Simulation summary

* monoclinic GaTa₂Cl₆ (space group C2/m), -1.5% biaxial strain in the (001) plane, other dimensions held: r2SCAN+rVV10 calculated bandgap energy 0.00 eV
* monoclinic C₈H₁₀N₂ (space group P2₁/c), at 6 GPa: r2SCAN+D3(BJ) calculated bandgap energy 5.81 eV
* Ga7P2Bi2Sb3 (space group R3m), at 6 GPa: GGA-PBEsol calculated bandgap energy 0.00 eV
* monoclinic SnHfS₃Se (space group Cm): HSE06+D3(BJ) calculated bandgap energy 0.59 eV
* monoclinic TaF₃Br (space group C2/m): HSE06+D3(BJ) calculated bandgap energy 2.92 eV
* trigonal PdCr₂Te₆ (space group P3̄1m), at 2 GPa: HSE calculated bandgap energy 0.00 eV
* monoclinic XeC₂O₄F₂ (space group C2/m): DD-RSH-CAM calculated bandgap energy 8.17 eV
* BeCdHgSe3 (space group P3m1), +0.5% biaxial strain in the (0001) plane: HSE calculated bandgap energy 1.23 eV